With DFT-r2SCAN, we obtain for Ba₂AuN (R3m, rhombohedral) a polycrystalline longitudinal sound velocity of 2.910 km/s, a polycrystalline transverse sound velocity of 1.486 km/s and a θD^el of 163.1 K.
With DFT-HSE06, we obtain for EuNi₂In₂ (C2/m, monoclinic) a polycrystalline longitudinal sound velocity of 3.483 km/s, a polycrystalline transverse sound velocity of 1.796 km/s and a θD^el of 217.2 K.
With DFT-PBEsol, we obtain for double perovskite NaBa₂O₆I a polycrystalline longitudinal sound velocity of 5.089 km/s, a polycrystalline transverse sound velocity of 2.939 km/s and a θD^el of 399.9 K.
With DFT-r2SCAN, we obtain for Mn₅Co₆Ge (Immm, orthorhombic) a polycrystalline longitudinal sound velocity of 6.606 km/s, a polycrystalline transverse sound velocity of 3.792 km/s and a θD^el of 556.0 K.
Calculations on Ru₂CoAl (P4/mmm, tetragonal) with optPBE-vdW yield a polycrystalline longitudinal sound velocity of 6.153 km/s, a polycrystalline transverse sound velocity of 3.253 km/s and a θD^el of 459.5 K.
Calculations on FeMnPtAu5 (Pmm2) with DFT-PBEsol yield a polycrystalline longitudinal sound velocity of 3.612 km/s, a polycrystalline transverse sound velocity of 1.481 km/s and a θD^el of 198.9 K.
With DFT-PBEsol, we obtain for Mn₂AlIn (P4/mmm, tetragonal) a polycrystalline longitudinal sound velocity of 5.524 km/s, a polycrystalline transverse sound velocity of 3.148 km/s and a θD^el of 426.5 K.
Calculations on MoNi₇ (Fm3̄m, cubic) with EAM (force field) yield a polycrystalline longitudinal sound velocity of 5.306 km/s, a polycrystalline transverse sound velocity of 2.751 km/s and a θD^el of 407.4 K.
Calculations on Cs₂LiBiCl₆ (Fm3̄m, cubic) with PET-OMAD-S (machine-learned potential) yield a polycrystalline longitudinal sound velocity of 3.036 km/s, a polycrystalline transverse sound velocity of 1.675 km/s and a θD^el of 181.3 K.
Calculations on TaNbCo₆ (Pmm2, orthorhombic) with DFT-PBEsol yield a polycrystalline longitudinal sound velocity of 5.771 km/s, a polycrystalline transverse sound velocity of 3.131 km/s and a θD^el of 458.4 K.
With HSE12s, we obtain for CuSn2 (Fm-3m) a polycrystalline longitudinal sound velocity of 3.311 km/s, a polycrystalline transverse sound velocity of 1.276 km/s and a θD^el of 152.6 K.
With AM05, we obtain for Be4FeGe (F-43m) (on the lattice of Be4FeSi) a polycrystalline longitudinal sound velocity of 8.478 km/s, a polycrystalline transverse sound velocity of 5.052 km/s and a θD^el of 827.0 K.
With DFT-PBEsol, we obtain for Th₂NAsO (Cm, monoclinic) a polycrystalline longitudinal sound velocity of 4.902 km/s, a polycrystalline transverse sound velocity of 2.736 km/s and a θD^el of 337.5 K.
Calculations on Mo₃Au (Pm3̄n, cubic) with PET-OMat-S (machine-learned potential) yield a polycrystalline longitudinal sound velocity of 4.885 km/s, a polycrystalline transverse sound velocity of 1.999 km/s and a θD^el of 266.9 K.
With MACE-MPA-0 (machine-learned potential), we obtain for Ti2O3 (Ia-3) (on the lattice of Mn2O3) a polycrystalline longitudinal sound velocity of 6.592 km/s, a polycrystalline transverse sound velocity of 3.121 km/s and a θD^el of 467.4 K. As measured, unstrained Ti2O3 (corundum, R-3c) has a Debye temperature of 674 K (calorimetric). As measured, unstrained Ti2O3 (α-Al2O3 type, R-3c) has a longitudinal speed of sound of 8.523 km/s (300 K, Hill average of single-crystal constants, ultrasonic pulse) and a transverse speed of sound of 4.529 km/s (300 K, Hill average of single-crystal constants, ultrasonic pulse).
Calculations on RhSi₂ (Fm3̄m, cubic) with PET-MAD-S 1.6 (machine-learned potential) yield a polycrystalline longitudinal sound velocity of 5.302 km/s, a polycrystalline transverse sound velocity of 0.944 km/s and a θD^el of 130.1 K.
With MACE-MPA-0 (machine-learned potential), we obtain for W₄CoGaS₈ (F4̄3m, cubic) a polycrystalline longitudinal sound velocity of 5.566 km/s, a polycrystalline transverse sound velocity of 2.796 km/s and a θD^el of 361.0 K.
Calculations on Hf₃Ru₂Ni (I4/mmm, tetragonal) (I4/mmm ordering, 67% unlike pairs) with DFT-PBEsol yield a polycrystalline longitudinal sound velocity of 4.620 km/s, a polycrystalline transverse sound velocity of 2.296 km/s and a θD^el of 302.8 K.
With MACE-MPA-0 (machine-learned potential), we obtain for cubic CsPbCl3 (Pm-3m) a polycrystalline longitudinal sound velocity of 2.979 km/s, a polycrystalline transverse sound velocity of 1.591 km/s and a θD^el of 157.3 K. In the lab, it shows a longitudinal speed of sound of 2.594 km/s (cubic perovskite, single crystal, 323 K, isotropic Hill average from single-crystal elastic constants, ultrasonic pulse), a transverse speed of sound of 1.166 km/s (cubic perovskite, single crystal, 323 K, isotropic Hill average from single-crystal elastic constants, ultrasonic pulse) and a Debye temperature of 119 K (cubic perovskite, 323 K, from elastic constants, from Hill average velocities, pulse ultrasonic elastic constants).
With DFT-PBEsol, we obtain for TaMnPd₆ (P4/mmm, tetragonal) a polycrystalline longitudinal sound velocity of 5.185 km/s, a polycrystalline transverse sound velocity of 2.764 km/s and a θD^el of 375.7 K.
With DFT-PBEsol, we obtain for K₄Te₃Se (Pm, monoclinic) a polycrystalline longitudinal sound velocity of 2.805 km/s, a polycrystalline transverse sound velocity of 1.610 km/s and a θD^el of 166.9 K.
Calculations on Ag₃Cd (Pm3̄m, cubic) with PET-OMAD-S (machine-learned potential) yield a polycrystalline longitudinal sound velocity of 3.721 km/s, a polycrystalline transverse sound velocity of 1.800 km/s and a θD^el of 232.8 K.
With DFT-PBEsol, we obtain for WMoN₂ (P6̄m2, hexagonal) (with the lattice vectors of NbMoN₂) a polycrystalline longitudinal sound velocity of 6.633 km/s, a polycrystalline transverse sound velocity of 3.513 km/s and a θD^el of 537.9 K.
Calculations on AgW₃ (Fm3̄m, cubic) with EAM (force field) (remark: doubtful: the cell is unstable against strain in DFT) yield a polycrystalline longitudinal sound velocity of 5.106 km/s, a polycrystalline transverse sound velocity of 2.582 km/s and a θD^el of 337.5 K.
Calculations on cubic antiperovskite Ca₃GeO (Pm3̄m, cubic) with DFT (LDA) yield a polycrystalline longitudinal sound velocity of 6.456 km/s, a polycrystalline transverse sound velocity of 4.031 km/s and a θD^el of 491.1 K.
Calculations on Fe₂Ir₅Si (Pbam, orthorhombic) with DFT-PBEsol (remark: not the ground state) yield a polycrystalline longitudinal sound velocity of 4.915 km/s, a polycrystalline transverse sound velocity of 2.647 km/s and a θD^el of 372.2 K.
With DFT-PBEsol, we obtain for Cs2NbI6 (Fm-3m) a polycrystalline longitudinal sound velocity of 2.025 km/s, a polycrystalline transverse sound velocity of 1.130 km/s and a θD^el of 109.0 K.
Calculations on CoZnAl₂ (Cmcm, orthorhombic) with DFT-r2SCAN yield a polycrystalline longitudinal sound velocity of 6.140 km/s, a polycrystalline transverse sound velocity of 3.486 km/s and a θD^el of 484.1 K.
With DFT-r2SCAN, we obtain for Lu5TiZn6 (Immm) a polycrystalline longitudinal sound velocity of 3.792 km/s, a polycrystalline transverse sound velocity of 2.144 km/s and a θD^el of 262.4 K.
Calculations on HfFeCoIn (F-43m) with PET-OMat-S (machine-learned potential) yield a polycrystalline longitudinal sound velocity of 4.928 km/s, a polycrystalline transverse sound velocity of 2.826 km/s and a θD^el of 378.0 K.
Calculations on K₉NTe₃ (Pm3̄m, cubic) with PET-MAD-S 1.6 (machine-learned potential) yield a polycrystalline longitudinal sound velocity of 3.219 km/s, a polycrystalline transverse sound velocity of 1.736 km/s and a θD^el of 173.6 K.
Calculations on Mn₆FeGaN₂ (Fm3̄m, cubic) with MACE-MPA-0 (machine-learned potential) yield a polycrystalline longitudinal sound velocity of 5.516 km/s, a polycrystalline transverse sound velocity of 3.195 km/s and a θD^el of 479.9 K.